Simulation summary

[DFT-r2SCAN] monoclinic ZrO2, substitutional As on the Zr site (As_Zr), defect charge of -1 (remark: such values missed their lab check): initial-state O 1s BE shift vs. pristine bulk (one atom at 1.8 Å from the defect center, lower-valued of 2 distinct environments there) = 0.39 eV, O 1s BE shift vs. defect-free bulk in the initial-state approximation (single atom 1.8 Å from the defect centre, higher-valued of 2 environments at this distance) = 0.48 eV, initial-state ΔBE(O 1s) vs. defect-free crystal (single atom at r = 1.9 Å from defect center) = 0.49 eV, initial-state O 1s core-level binding energy shift relative to pristine bulk for an atom 2.6 Å from the defect center (3rd highest value among 3 inequivalent site types at that distance) = -0.67 eV, initial-state O 1s core-level shift (ΔBE) from pristine bulk for one atom in the shell 2.6 Å from the defect center, ranked 2nd of the shell's 3 site classes by decreasing value = -0.59 eV, initial-state O 1s BE shift vs. pristine bulk (one atom at 2.6 Å from the defect center, highest-valued of 3 distinct environments there) = -0.49 eV
[DFT-r2SCAN] β-Ga2O3 (space group C2/m), Ga-site vacancy complexed with an O-site vacancy (V_Ga–V_O), charge state -1, at the Ga site (4 O neighbors at 1.84–1.87 Å), the Ga site (4 O at 1.84–1.87 Å), the O site (3 Ga at 1.84–1.94 Å) and the Ga site (4 O at 1.84–1.87 Å) (remark: such values missed their lab check): initial-state O 1s BE shift vs. pristine bulk (one atom at 1.6 Å from the defect center, lower-valued of 2 distinct environments there) = -1.03 eV, initial-state O 1s core-level binding energy shift relative to the pristine crystal, averaged over 2 atoms at 1.6 Å from the defect center (higher value of 2 inequivalent site types at that distance) = -0.32 eV, initial-state ΔBE(O 1s) vs. defect-free crystal (single atom at r = 2.5 Å from defect center) = -0.96 eV, O 1s binding-energy shift from the defect-free crystal in the initial-state approximation (average of 2 atoms 2.6 Å from the defect center) = -0.75 eV, initial-state ΔBE(O 1s) vs. defect-free crystal (single atom at r = 2.7 Å from defect center) = -1.03 eV, initial-state ΔBE(O 1s) vs. defect-free crystal (single atom at r = 3.4 Å from defect center) = -1.07 eV
[DFT-r2SCAN] HfZrO4 (space group Pc), N on O's site next to a vacancy of O, polar orthorhombic phase, Hf and Zr in alternate (001) planes, charge +1, on the O site with 2 Hf at 2.04 to 2.13 Å and 1 Zr at 2.17 Å and the O site with 2 Hf at 2.13 to 2.25 Å and 2 Zr at 2.13 to 2.26 Å (remark: such values missed their lab check): initial-state ΔBE(O 1s) vs. defect-free crystal (single atom at r = 2.5 Å from defect center) = 0.09 eV, O 1s binding-energy shift from the defect-free crystal in the initial-state approximation (average of 2 atoms 2.7 Å from the defect center) = 0.09 eV, initial-state ΔBE(O 1s) vs. defect-free crystal (single atom at r = 2.8 Å from defect center) = 0.21 eV, initial-state ΔBE(O 1s) vs. defect-free crystal (single atom at r = 2.9 Å from defect center) = 0.40 eV, initial-state O 1s BE shift vs. pristine bulk (one atom at 3.2 Å from the defect center, lower-valued of 2 distinct environments there) = 0.25 eV, O 1s BE shift vs. defect-free bulk in the initial-state approximation (single atom 3.2 Å from the defect centre, higher-valued of 2 environments at this distance) = 0.48 eV
[DFT-r2SCAN] α-Al2O3 (space group R-3c), substitutional Cl on the O site complexed with substitutional F on the O site (Cl_O–F_O), defect charge of 0 (remark: such values missed their lab check): initial-state O 1s BE shift vs. pristine bulk (one atom at 2.4 Å from the defect center, lower-valued of 2 distinct environments there) = -1.14 eV, O 1s BE shift vs. defect-free bulk in the initial-state approximation (single atom 2.4 Å from the defect centre, higher-valued of 2 environments at this distance) = -0.26 eV, initial-state ΔBE(O 1s) vs. defect-free crystal (single atom at r = 2.7 Å from defect center) = 0.42 eV, initial-state O 1s BE shift vs. pristine bulk (one atom at 3.2 Å from the defect center, lower-valued of 2 distinct environments there) = -0.06 eV, O 1s BE shift vs. defect-free bulk in the initial-state approximation (single atom 3.2 Å from the defect centre, higher-valued of 2 environments at this distance) = 0.09 eV, initial-state O 1s BE shift vs. pristine bulk (one atom at 3.3 Å from the defect center, lower-valued of 2 distinct environments there) = -0.87 eV
[DFT-r2SCAN] rutile SnO2 (space group P42/mnm), substitutional F on the O site complexed with substitutional Zn on the Sn site (F_O–Zn_Sn), defect charge of -1 (remark: such values missed their lab check): O 1s binding-energy shift from the defect-free crystal in the initial-state approximation (average of 2 atoms 3.9 Å from the defect center) = -0.13 eV, initial-state ΔBE(O 1s) vs. defect-free crystal (single atom at r = 4.0 Å from defect center) = -0.22 eV
[DFT-r2SCAN] baddeleyite-type HfO2, Rh at an interstitial site (Rh_i), defect charge of -1 (remark: such values missed their lab check): initial-state ΔBE(O 1s) vs. defect-free crystal (single atom at r = 2.0 Å from defect center) = 0.50 eV, initial-state ΔBE(O 1s) vs. defect-free crystal (single atom at r = 2.1 Å from defect center) = 0.39 eV, initial-state ΔBE(O 1s) vs. defect-free crystal (single atom at r = 2.2 Å from defect center) = 0.07 eV, initial-state ΔBE(O 1s) vs. defect-free crystal (single atom at r = 2.5 Å from defect center) = -0.24 eV, initial-state ΔBE(O 1s) vs. defect-free crystal (single atom at r = 2.8 Å from defect center) = -0.13 eV, initial-state O 1s BE shift vs. pristine bulk (one atom at 2.9 Å from the defect center, lower-valued of 2 distinct environments there) = -0.50 eV
[DFT-r2SCAN] wurtzite ZnO (space group P63mc), F on O's site next to Na on Zn's site, charge 0 (remark: such values missed their lab check): initial-state ΔBE(O 1s) vs. defect-free crystal (single atom at r = 2.7 Å from defect center) = -0.79 eV, O 1s binding-energy shift from the defect-free crystal in the initial-state approximation (average of 2 atoms 2.8 Å from the defect center) = -0.87 eV, initial-state ΔBE(O 1s) vs. defect-free crystal (single atom at r = 3.0 Å from defect center) = 0.17 eV, O 1s binding-energy shift from the defect-free crystal in the initial-state approximation (average of 2 atoms 3.3 Å from the defect center) = 0.18 eV, O 1s binding-energy shift from the defect-free crystal in the initial-state approximation (average of 2 atoms 3.7 Å from the defect center) = 0.20 eV, O 1s binding-energy shift from the defect-free crystal in the initial-state approximation (average of 2 atoms 4.0 Å from the defect center) = 0.17 eV
[DFT-r2SCAN] ZrSiO4 (space group I41/amd), O-site vacancy complexed with a Si-site vacancy (V_O–V_Si), defect charge of -2 (remark: such values missed their lab check): initial-state ΔBE(O 1s) vs. defect-free crystal (single atom at r = 2.0 Å from defect center) = -1.64 eV, O 1s binding-energy shift from the defect-free crystal in the initial-state approximation (average of 2 atoms 2.2 Å from the defect center) = -2.16 eV, O 1s binding-energy shift from the defect-free crystal in the initial-state approximation (average of 2 atoms 3.0 Å from the defect center) = -0.47 eV, O 1s binding-energy shift from the defect-free crystal in the initial-state approximation (average of 3 atoms 3.1 Å from the defect center) = -0.14 eV, initial-state ΔBE(Si 2p) vs. defect-free crystal (single atom at r = 3.4 Å from defect center) = -0.36 eV, initial-state ΔBE(O 1s) vs. defect-free crystal (single atom at r = 3.5 Å from defect center) = -0.60 eV
[DFT-r2SCAN] α-SnO (space group P4/nmm), O-site vacancy (V_O), defect charge of +2 (remark: such values missed their lab check): initial-state O 1s core-level binding energy shift relative to the pristine crystal, averaged over 2 atoms at 2.4 Å from the defect center (lower value of 2 inequivalent site types at that distance) = 0.46 eV, O 1s BE shift vs. defect-free bulk in the initial-state approximation (single atom 2.4 Å from the defect centre, higher-valued of 2 environments at this distance) = 0.53 eV, initial-state ΔBE(O 1s) vs. defect-free crystal (single atom at r = 2.5 Å from defect center) = 0.54 eV, O 1s binding-energy shift from the defect-free crystal in the initial-state approximation (average of 2 atoms 3.8 Å from the defect center) = 0.53 eV, O 1s binding-energy shift from the defect-free crystal in the initial-state approximation (average of 2 atoms 3.9 Å from the defect center) = 0.57 eV
[DFT-r2SCAN] InGaZnO4 (space group P2/m), H at an interstitial site complexed with the O self-interstitial (H_i–O_i), Ga and Zn in ordered rows, +1 charge state, oxygen site bonded to 1 Ga at 1.94 Å and 3 In at 2.21–2.23 Å (remark: such values missed their lab check): O 1s binding-energy shift from the defect-free crystal in the initial-state approximation (average of 2 atoms 1.1 Å from the defect center) = 1.87 eV, initial-state ΔBE(O 1s) vs. defect-free crystal (single atom at r = 1.7 Å from defect center) = 1.80 eV, initial-state ΔBE(O 1s) vs. defect-free crystal (single atom at r = 2.7 Å from defect center) = 0.25 eV, initial-state ΔBE(O 1s) vs. defect-free crystal (single atom at r = 2.8 Å from defect center) = 0.39 eV, initial-state ΔBE(O 1s) vs. defect-free crystal (single atom at r = 2.9 Å from defect center) = 0.33 eV, initial-state ΔBE(O 1s) vs. defect-free crystal (single atom at r = 3.0 Å from defect center) = 0.18 eV
[DFT-r2SCAN] α-quartz SiO2 (space group P3221), P on Si's site next to interstitial O, charge -1 (remark: such values missed their lab check): initial-state ΔBE(O 1s) vs. defect-free crystal (single atom at r = 3.0 Å from defect center) = -1.41 eV, initial-state ΔBE(O 1s) vs. defect-free crystal (single atom at r = 3.2 Å from defect center) = -0.77 eV, initial-state ΔBE(O 1s) vs. defect-free crystal (single atom at r = 3.3 Å from defect center) = -0.85 eV, initial-state ΔBE(O 1s) vs. defect-free crystal (single atom at r = 3.6 Å from defect center) = -0.96 eV, initial-state ΔBE(O 1s) vs. defect-free crystal (single atom at r = 3.7 Å from defect center) = -1.83 eV
[DFT-r2SCAN] MgO, O-site vacancy (V_O), defect charge of +2 (remark: such values missed their lab check): O 1s binding-energy shift from the defect-free crystal in the initial-state approximation (average of 10 atoms 2.9 Å from the defect center) = 1.00 eV